Computed values

| compound | space group | functional | result | experimental value |
|---|---|---|---|---|
| trigonal Ba3BiFe2O8 | P-3m1 | HSE | high-frequency dielectric constant 5.29; refractive index 2.30; double refraction 0.051; reflectance in the transparent region below the gap 0.155; α_e 32.9 Å³ per formula unit | - |
| Na2MgSiO4 | Pc | HSE | high-frequency dielectric constant 2.35; refractive index 1.53; double refraction 0.009; reflectance in the transparent region below the gap 0.044; α_e 7.46 Å³ per formula unit | Na2MgSiO4 (isometric): refractive index 1.523 (at 589 nm) |
| Cu2MgSiSeS3 | Cm | HSE | high-frequency dielectric constant 5.71; refractive index 2.39; double refraction 0.085; reflectance in the transparent region below the gap 0.168; α_e 22.6 Å³ per formula unit | - |
| MgNb3O8 | Cm | PBEsol+U | high-frequency dielectric constant 5.15; ionic dielectric constant 23.8; refractive index 2.27; double refraction 0.080; reflectance in the transparent region below the gap 0.151; α_e 22.3 Å³ per formula unit | - |